Hf2AlSi2 (Immm) (+1.6% biaxial strain in the (010) plane, other dimensions held) was studied in PBEsol, where its frequency of the lowest Γ-point optical mode (negative values denote imaginary frequencies) equals 87.36 cm^-1.
Within PET-MAD-S 1.6 (machine-learned potential), Au1 Ba2 N1 (R-3m) is found to have an elastic stiffness coefficient c44 of 19.34 GPa, a Poisson's ratio from the Hill-averaged bulk and shear moduli of 0.354, a longitudinal sound velocity vl (polycrystalline) of 2.749 km/s, an isotropic aggregate VS of 1.306 km/s and a Debye temperature ΘD from the average sound velocity of 143.8 K.
F3 K1 (R-3m) was studied in HSE06, where its formation energy from the elements equals -1.34 eV per atom.
Within PBEsol, Nb1 Ta1 Zn2 (P4/mmm) is found to have a density of states within about 0.2 eV of the Fermi energy of 0.442 states/eV per atom, an intraband plasma frequency ωp (isotropic average) of 5.589 eV, an in-plane Drude plasma frequency of 6.397 eV, a Drude plasma energy ħω_p along the c axis of 3.446 eV, an orientationally averaged ρλ figure of merit of 10.83 10⁻¹⁶ Ω m² and a basal-plane resistivity scaling figure of merit (ρ0λ) of 8.498 10⁻¹⁶ Ω m².
Within r2SCAN, manganese hexafluorotitanate (Fm-3m) is found to have a V/N of 15.5 A^3/atom.
Within rMS-RPBEl, Ga1 O1 S2 Sb1 (P4/nmm) is found to have a density of states within about 0.2 eV of the Fermi energy of 0.162 states/eV per atom.
As3 Ga2 In4 P3 (P3m1) (P = 2 GPa) was studied in HSE06, where its frequency of the lowest Γ-point optical mode (negative values denote imaginary frequencies) equals 32.97 cm^-1.
Within HSE06+D3(BJ), Nb3Te2 (I4/mmm) (+2% biaxial strain in the (001) plane) (remark: doubtful) is found to have an E_strain of 17.30 meV per atom.
Within LDA, TiMoSi (P4/nmm) is found to have a formation energy from the elements of -0.55 eV per atom.
Mg1 O1 Zr3 (Pm-3m) was studied in PBEsol, where its V/N equals 17.8 A^3/atom.
Al2 B3 N5 (Imm2) (biaxially strained by +2% in the (001) plane) was studied in r2SCAN (remark: without LO-TO splitting), where its highest optical phonon frequency at Γ equals 1053 cm^-1.
Nb1 Pd3 Ta1 (Cmcm) (in the TaNbAu₃ lattice) was studied in PBEsol (remark: without LO-TO splitting), where its highest optical phonon frequency at Γ equals 198 cm^-1.